Simulation summary

Crystal & Space group & Theory & Result \\
\hline
monoclinic platinum nickel oxide (PtNiO$_4$) & C2/m & r²SCAN+D3(BJ) & mean distance from the O site to its 3 nearest neighbours 1.948 Å \\
trigonal scandium gallium aluminum arsenide (ScGa$_4$AlAs$_6$) & P3m1 & DFT-r2SCAN & density 4.681 g/cm³; mean distance to the nearest neighbour 2.469 Å; lattice constant a 4.036 Å; lattice constant c 20.12 Å; mean distance from the As site to its 4 nearest neighbours 2.488 Å \\